Formula & Symmetry & Case & Functional & Remark & Result \\
\hline
the gas-phase reaction As(OtBu)3 + H2O → As(OH)(OtBu)2 + tBuOH & - & - & CCSD(T)//PBE0-D3(BJ) & not checked against measurements & ΔrH(298 K) 2.6 kJ/mol \\
reaction Me-amd* → CH3NC(CH3)NCH2* + H* on Ru(10-11) & - & Me-amd: N,N'-dimethylacetamidinate & harmonic transition-state theory on rev-vdW-DF2 & this method missed its lab check on barriers & log10 k$_f$(200 °C) in s⁻¹ 7.1; log10 k$_f$(300 °C) in s⁻¹ 8.1; log10 k$_f$(400 °C) in s⁻¹ 8.8; log10(k$_{rev}$/s⁻¹) at 300 °C, per site at unit coverages 2.9 \\
[Ru(C$_2$H$_7$NO)(H$_2$O)$_4$]3+ = [Ru(C$_2$H$_6$NO)(H$_2$O)$_4$]2+ + H+ (aqueous) & - & ligand, in any protonation state: ethanolamine & ωB97M-V/SMD//B3LYP-D4 with 12 explicit outer waters & this method missed its lab check; the method's mean absolute error on like measurements is 1.6 log units & acid dissociation constant (pKa) at 25 °C -0.8; ΔG° of reaction at 25 °C -4.3 kJ/mol \\
clean molybdenum (110) surface & - & MoCl5 adsorbed on a full inhibitor layer of trimethoxy(propyl)silane (bound by Si(nPr)(OMe)3 → SiC5H13O2* + CH2O* + ½ H2; 2.0 per nm²), 1.54 nm² cell, gas at 10 Pa & transition-state theory on rev-vdW-DF2//r2SCAN+rVV10 & not checked against measurements; the adsorbed precursor is ionized, so this holds only at about one per cell; with estimated vibrations & log10(equilibrium coverage) of the molecularly adsorbed species at 400 °C, as a fraction of sites and with reactions neglected -0.7 \\
ZB GaAs & - & substitutional Er on the Ga site, neutral, 1e20 defects/cm³ & HSE06 (partly with r2SCAN force constants) + T-matrix and Boltzmann transport & the same calculation in r2SCAN missed its lab check; from a small supercell, whose images affect the defect strongly & ⟨τ$_{ph}$-def⁻¹⟩ at 0.5 THz (IFC perturbation only) 0.12 ns⁻¹; ⟨τ$_{ph}$-def⁻¹⟩ at 1 THz (IFC perturbation only) 2.9 ns⁻¹; ⟨τ$_{ph}$-def⁻¹⟩ at 1.5 THz (IFC perturbation only) 63 ns⁻¹; ⟨τ$_{ph}$-def⁻¹⟩ at 2 THz (IFC perturbation only) 120 ns⁻¹; ⟨τ$_{ph}$-def⁻¹⟩ at 3 THz (IFC perturbation only) 45 ns⁻¹; ⟨τ$_{ph}$-def⁻¹⟩ at 4 THz (IFC perturbation only) 3.6 ns⁻¹ \\
a-In-Ga-O (cation ratio In:Ga = 2:1) & - & O atom (bonded to 3 In and 1 Ga; to 2 In and 1 Ga without the defect; 2.83 Å from the defect) at an O vacancy holding one H (charge +1; as H on metal; the missing O was bonded to 3 In and 1 Ga; nearest metals In at 2.1 Å, Ga at 2.1 Å, In at 2.4 Å, In at 2.6 Å and In at 3.3 Å) & HSE06 on r2SCAN geometries & such values missed their lab check; a learned potential made the glass & NQCC C_Q for ¹⁷O 4.63 MHz \\
a 6-atom Ti cluster on Cu(111) & - & unreacted with the surface & PBEsol & the same calculation in r2SCAN+rVV10 missed its lab check; a larger cell may hold a lower, longer shape; its magnetic state differs between methods & energy of the heaped or upright form less the flat-lying form 0.43 eV \\
the reactant complex of the gas-phase abstraction AlH(CH3)2 + H → Al(CH3)2 + H2 & - & doublet & ωB97X-D3(BJ) & - & interatomic distance R(Al-H) for the bond cleaved during the reaction 1.71 Å; bond order (Mayer) of the Al–H bond broken on going from reactants to products 0.62; H–H distance (bond formed in the reaction) 1.32 Å; H–H Mayer bond order (bond formed in the reaction) 0.21 \\
the gas-phase protolysis MoO2Cl2 + CH3CH(CH3)OH → MoO2(CH3CH(CH3)O)Cl + HCl & - & - & ωB97X-D3(BJ) & - & first reactant's reacting Mo–Cl bond length 2.24 Å; Mayer's bond order for the reacting molybdenum-chlorine bond in the first-listed reactant 1.00; q$_{Hirshfeld}$(Mo) in the first reactant 0.89 e; second reactant's reacting H–O bond length 0.96 Å; Mayer bond order in reactant 2 of the H–O bond involved in the reaction 0.98 \\
amorphous Al$_2$O$_3$ with 7.2 OH groups/nm² & - & Ti atom (bonded to 4 Cl, and to 2 O of the surface) of intact adsorbed TiCl4, coverage 0.90 per nm² & r2SCAN on r2SCAN+rVV10 geometries & one small patch, and a learned potential made the glass; the surface is metastable, as it has a lower form; less sure, as electrons probably drifted into a level that the hole pulls down & Bader charge of Ti with the core hole (hole charge included) 1.83 e; adsorbate's uptake of Bader electrons in response to core ionisation (overstates the charge transfer) 0.39 \\
Mg at the Σ5 (210)[001] symmetric tilt grain boundary in fcc Ir & - & 1.21 solute atoms per nm² & r2SCAN & this method missed its lab check & segregation energy at the most favorable segregation site, referenced to the lowest-energy bulk Ir site (negative means segregation is favorable) -0.52 eV \\
CH$_3$N(C)CH$_2$CN(CH)CH$_3$* dissociation into CH$_3$N(C)CH$_2$CNCH$_3$* and CH* on Ni(111) & - & - & r2SCAN+rVV10//rev-vdW-DF2 & not checked against measurements & reaction energy E$_{rxn}$, non-interacting separate adsorbates -0.81 eV \\
clean TiN(100) vs. a-SiO$_2$ with 4.1 OH/nm² & - & initial uptake of tricarbonyl(trimethylenemethane)ruthenium after the inhibitor butylamine (100 Pa; a layer with a one-molecule gap in each cell wherever it stays), precursor at 10 Pa & transition-state theory on optB88-vdW//r2SCAN+rVV10 (no better than guessing on published processes) & r2SCAN+rVV10 missed its lab check on sticking probabilities; first steps on ideal surfaces, not a film's selectivity; one patch of a glass that a learned potential made; the limits are for a further step that takes 1 s or no time; the reference surface relaxed to a lower form; the slab has a lower form; this approach missed its lab check on selectivity; uptake on TiN(100) is rough & lower limit of log10(uptake rate on TiN(100) / uptake rate on SiO$_2$) at 250 °C -17.1; lower limit of log10(uptake rate on TiN(100) / uptake rate on SiO$_2$) at 350 °C -14.5; upper limit of the base-10 logarithm of the uptake rate on TiN(100) relative to SiO$_2$ at 250 °C -14.9; upper limit of the base-10 logarithm of the uptake rate on TiN(100) relative to SiO$_2$ at 350 °C -10.6 \\
Si & Fd-3m & interstitial Si at the Frank partial of interstitial type, Burgers vector 1/3⟨111⟩, line along ⟨110⟩, fault plane (111), core structure: 5/7 ring, with every atom fourfold, one defect per 15.4 Å of line & dielectric-dependent r2SCAN hybrid on r2SCAN geometries & the same calculation in r2SCAN missed its lab check & binding energy to the dislocation (positive = attractive) for a mid-gap Fermi level, charge state 0 at the core and +2 in the bulk 2.92 eV \\
HfN & Fm$\bar{3}$m & aluminum atoms randomly occupying hafnium lattice sites, 2.9 per 100 lattice sites, or 6% of the Hf sites & PBEsol & - & shortest Al–Al distance 3.04 Å; minimum Al–Hf nearest-neighbor distance 3.11 Å; minimum Al–N nearest-neighbor distance 2.07 Å; shortest Hf–Hf distance 3.13 Å; minimum Hf–N nearest-neighbor distance 2.21 Å; shortest N–N distance 2.87 Å \\
beryllium-doped HfO$_2$ in the polar Pca2_1 phase, Be on 9.38% of cation sites with compensating V_O on 4.69% of O sites & - & stress-free, one quasi-random Hf29Be3O61 cell & r2SCAN+rVV10 & the polar phase is strongly distorted; a more distorted form of the stress-free polar phase is lower & one third of the trace of the static dielectric tensor at fixed strain 22.0; ε$_a$ at fixed strain (static, long axis) 19.0; strain-clamped static dielectric constant ε$_{bb}$ 22.1; static dielectric constant along the polar c axis at fixed strain 25.0 \\
the gas-phase ion-pair formation e⁻ + SnFCl3 → SnFCl2⁺ + Cl⁻ + e⁻ & - & - & PBE0-D3(BJ)//ωB97X-D3(BJ) & not checked against measurements & 0 K thermochemical threshold energy 9.04 eV \\
(100)-oriented Si$_{0.5}$Ge$_{0.5}$ in the 2×1 dimer reconstruction with one chemisorbed H at every dimer atom & - & O atom (in C5H11O2; bonded to H and C) of reacted tBuCOOH (turned into C5H11O2 (with H from the slab, on Si)), coverage 0.82 per nm² & PBEsol ΔSCF on r2SCAN+rVV10 geometries & not checked against measurements; one random arrangement of the alloy; other products may be lower & core-level O 1s binding-energy shift (relative to O bonded to H and C in gaseous tBuCOOH) -2.42 eV \\
RhHF$_5$* + H* → RhF$_5$* + H$_2$* step on the (111) surface of Rh & - & - & rev-vdW-DF2 & this method missed its lab check; only an estimate, as no saddle converged & ΔE‡ from the separately adsorbed reactants 0.57 eV \\
gas-phase DI process e⁻ + Ge(OAc)$_2$ → 2e⁻ + Ge(OAc)⁺ + OAc & - & - & PBE0-D3(BJ)//ωB97X-D3(BJ) & not checked against measurements & 0 K thermochemical threshold energy 10.76 eV \\
gaseous Hf(NMe2)⁺ & - & singlet, cation of: (dimethylamido)hafnium & B2GP-PLYP-D3(BJ)//ωB97X-D3(BJ) & - & ΔE(singlet → triplet) excluding zero-point energy 0.55 eV \\
first transition state in the aqueous cleavage of the Si-O bond of Si(OSiH3)2(OH)-OSiH3 (a cluster model of SiO2) by water (helped by ethylenediamine) & - & 3 further explicit waters, etchant at 1 mol/L, associative path; at this point: Si-O forms and H transfer & ωB97M-V/SMD//B3LYP-D4 & - & WBI of the Si–O bond to the leaving group 0.56; IAO partial charge of the central Si 1.83 e; IAO charge on the leaving O -1.01 e; Wiberg bond index of the forming Si–O bond 0.34 \\
Si-Si cleavage reaction between F⁻(aq) and the Si(OH)$_3$-SiH$_3$ cluster model of silicon & - & 3 further explicit waters, etchant at 1 mol/L, associative path & ωB97M-V/SMD//B3LYP-D4 & this method missed its lab check; the change with temperature is unreliable & Gibbs free energy of activation ΔG‡ at 80 °C for the greatest climb from the reactants or any previously reached minimum 58.2 kJ/mol; lg(k/s⁻¹) per bond from Eyring theory at 80 °C and c(etchant) = 1 mol/L 4.3 \\
the reactant complex of the gas-phase protolysis RhCl(CO)2 + (CH3)2NNH2 → Rh(CH3N(CH3)NH)(CO)2 + HCl & - & singlet & ωB97X-D3(BJ) & - & ΔS with respect to the free reactants at 298 K and 1 bar -194.7 J/(mol K); Hirshfeld group charge Q of the atoms originating from the first reactant -0.18 e \\